Crystal, Space group, Theory, Energy of formation [eV per atom], expt.
Mg2Pt3Al, P4/mmm, PBE, -0.92, -
CaKO8, "I-4c2, No. 120", r²SCAN, -0.81, -
BrErO, "R-3m, No. 166", PBE, -2.94, -
AgCl6K2Sb, "Fm-3m, No. 225", r2SCAN+rVV10, -1.46, -
AlBC2Gd2, "R-3m, No. 166", r²SCAN, -0.34, -
VO2, Cm, r2SCAN+U, -2.41, "V2O4 (α, P21/c): formation enthalpy -341.1 kcal/mol, or -2.465 eV/atom (298 K)"
CrO6Ti2, "P42/mnm, No. 136", r2SCAN+U+rVV10, -2.85, -
CdCu3K2Se4, "P42/mcm, No. 132", r²SCAN, -0.69, -